r²SCAN+rVV10 gives CsRb2TlBr4 [P2/m] an electron effective mass along b of 0.42 m_e, an electron effective mass in a direction tilted 17 degrees from the perpendicular to the ab plane of 0.66 m_e and an electron effective mass at 17° from the a axis of 1.6 m_e.

r2SCAN meta-GGA gives Nd2MoTe4O14 [P-1] an energy separation between the two highest valence bands of 0.03 eV.